DFT results

With PBEsol, we obtain for Ru₂OsP₁₂ [P1, No. 1] a longitudinal speed of sound in a polycrystal of 7.594 km/s, a transverse speed of sound in a polycrystal of 4.520 km/s and an elastic Debye temperature of 599.2 K.